DFT results

1. amorphous 2:3:1 indium-gallium-zinc oxide, In atom (bonded to 6 O; 3.52 Å from the defect) at interstitial H (charge -1; as H on metal; nearest metals In at 1.8 Å, Zn at 1.9 Å, Ga at 2.3 Å, In at 2.6 Å and In at 3.5 Å): LAK on r2SCAN geometries (remark: such values missed their lab check, which had only other elements; a learned potential made the glass; usually not the lowest form at this charge; includes a lasting rearrangement of the glass) C_Q (e²qQ/h) of ¹¹⁵In 246 MHz
2. wurtzite-phase Al₀.₆₇Sc₀.₃₃N(0001) layer between two molybdenum (110) contacts held at the same potential, 8 cation planes thick, ordered alloy with zigzag chains of the rarer cation, bcc Mo strained to fit the film, abrupt single-domain model, with 1/3 N removed and 1/3 O added for each outermost cation at its top interface, polarized away from the top interface: RPBE on r2SCAN+rVV10 geometries (remark: not checked against measurements) normal component of the electric field within the film (negative if directed against the polarisation) 2.0 MV/cm
3. ordered Mg₀.₂₅Zn₀.₇₅Se [P4̄3m, No. 215], Li_{Mg} center, an ordered alloy: r2SCAN with HSE06 band edges (remark: a further charge may be stable; this method missed its lab check) highest stable defect charge state 0.00 e, lowest thermodynamically stable charge state -1 e
4. diamond cubic Si, Al_{Si}–Cᵢ, net spin 0 μB at charge +1 and 1 μB at charge 0, in a metastable form at charge 0: HSE (remark: it has rearranged away from the named sites; the same atoms are lower as another defect; such values missed their lab check) reorganization energy in charge state +1, from the optimized geometry of charge state 0 0.05 eV, electron–phonon coupling strength (Huang–Rhys factor) in charge state +1, from the geometry of charge state 0 1.9, energy of the effective phonon mode at charge +1, 1D configuration coordinate for the +1/0 transition 25 meV, reorganization energy in charge state 0, from the optimized geometry of charge state +1 0.05 eV, electron–phonon coupling strength (Huang–Rhys factor) in charge state 0, from the geometry of charge state +1 1.9, energy of the effective phonon mode at charge 0, 1D configuration coordinate for the +1/0 transition 27 meV